Computed values

r²SCAN run on Li3Zr2TiRh3Sn2Ge in I-4m2, no. 119 finished: ε_elec from r2SCAN = 17.70
Boltzmann equation in PET-MAD, on a structure that the potential relaxed and DFT didn't, with As's mass set to 121.8 run on CdAsP in P4_12_12, no. 92, temperature: 300, mass of: As, mass: 121.8 finished: proportion of lattice thermal conductivity due to intermode tunnelling at 300 K (Boltzmann transport, ML interatomic potential, modified mass for one element) = 2.75 %, four-phonon scattering fraction for heat-carrying phonons at 300 K (BTE, MLIP, one element's mass changed) = 10.9 %, Λ_50 at 300 K (phonon BTE, MLIP, mass of one element changed) = 140.3 nm, κ_lat(300 K) along the a axis from the BTE with MLIP force constants and mass substitution on one element = 4.47 W/m-K, κ_ph,b (300 K, BTE with an ML potential, modified mass for one atomic species) = 4.47 W/m-K, MLIP-based κ_ph parallel to c at 300 K from the Peierls–Boltzmann equation, with one element assigned a different atomic mass = 3.58 W/m-K
r²SCAN run on Ra3Ba4AcCoHf7O24 in P3, no. 143 finished: G = 83 GPa, E-modulus = 211 GPa
the Boltzmann equation for a metal (r2SCAN, scaled by Ziman's formula, with PBEsol's spin-orbit correction) run on La3Bi2Te3 in P4/nmm, spin-orbit: if heavy finished: electrical resistivity due to phonon scattering at 77 K in the Ziman approximation, using r2SCAN with any correction for spin-orbit interaction = 6.79 μΩ·cm
r2SCAN+U run on manganese vanadium oxide MnV2O6 in Pbcn, no. 60 finished: bulk modulus B_0 = 135 GPa
r²SCAN run on BeGa2GeN4 in Pmn2_1, no. 31 finished: bulk modulus B_0 = 200 GPa
optB86b-vdW run on indium chloride InCl in Fm-3m, no. 225 finished: magnetization M = 0.00 Bohr magnetons per atom
PBEsol run on intermetallic TiNbRu4Ga2 (001) surface in P4/mmm, no. 123 finished: surface energy σ = 2.84 J/m^2
r²SCAN run on Ti3SbB3O13 in R3 finished: magnetization M = 0.00 Bohr magnetons per atom
r²SCAN run on intermetallic Co2Pt3 (107) surface in I4/mmm, no. 139 finished: WF = 5.11 eV
r²SCAN run on Zr4N3 in P4/mmm finished: α²F-weighted log-average phonon energy from r2SCAN = 20.3 meV, intrinsic London penetration depth calculated with r²SCAN = 74 nm, intrinsic coherence length ξ_0 = 13 nm, Fermi-surface variation of the superconducting energy gap Δ calculated with r2SCAN = 64 %, λ⟨ω²⟩ (r2SCAN) = 1001 meV²
r2SCAN+rVV10 run on CdGaAsS in R3m, no. 160 finished: density ρ = 5.08 g/cm^3, E_compound − E_competing phases = 11 meV per atom, E_coh per atom = 3.23 eV atom⁻¹
r²SCAN run on LiSc2VB4N2 in R-3m finished: density ρ = 3.69 g/cm^3, E_coh per atom = 5.75 eV atom⁻¹, N(E_F) = 0.167 per eV per atom
r²SCAN run on Li3Ta3OS2F12 in P4/n, no. 85 finished: ε_elec from r2SCAN = 2.66
r2SCAN with the gap of HSE06, with independent particles run on PbLa3Pd3AuO10 in Pm, no. 6 finished: optical constant k of the film at 193 nm = 1.34, film refractive index at 193 nm = 2.27
r2SCAN+U+rVV10 run on magnesium titanium chloride MgTiCl6 in P-31m, no. 162 finished: bulk modulus B_0 = 15 GPa
HSE06 run on YAlO3 in P63cm finished: calculated minimum direct band gap = 5.69 eV
r2SCAN+rVV10 run on SiO(SO3) in P2_1/c, no. 14 finished: calculated band gap E_g = 5.52 eV
r2SCAN+rVV10 run on rubidium thorium selenide Rb2ThSe3 in C2/m, no. 12 finished: formation enthalpy = -1.83 eV atom⁻¹
r2SCAN+rVV10 run on vanadium oxide V2O5 in P4/n, no. 85 finished: formation enthalpy = -2.51 eV atom⁻¹; vs measured: V2O5 (Pmmn): formation enthalpy = -1556 kJ/mol (298 K)
HSE06 run on ordered Ge0.5Si0.5Se2 in I-4, no. 82 finished: calculated band gap E_g = 2.55 eV
r2SCAN+rVV10 run on half-Heusler ZrRuTe (110) surface finished: surface energy σ = 1.65 J/m^2
r2SCAN+rVV10 run on MgAl2SnS5 in P-3m1 finished: density ρ = 3.01 g/cm^3, E_compound − E_competing phases = 63 meV per atom, E_coh per atom = 4.28 eV atom⁻¹
r²SCAN run on ScNi2B2C in P4/mmm, no. 123 finished: G = 75 GPa, E-modulus = 202 GPa